Computed values

We ran DFT (PBEsol) on Sc on the Ta site in L12 TaCo3 (on 1 of 8 sublattice sites) and found that its density of states within about 0.4 eV of the Fermi level is 1.151 states/eV per atom.

We ran DFT-LDA on Au2AgSn(11-20) surface (P-6m2) (4.2 Å thin film) and found that its surface energy is 0.92 J/m2.

We ran DFT-LDA on SrAlGe(11-20) surface (P-6m2) (8.7 Å thin film) and found that its work function is 3.91 eV.

When the (010) surface of Sb4SeTe5 (C2/m) (8.5 Å film) is calculated with DFT (PBE), the calculated band gap is 0.84 eV.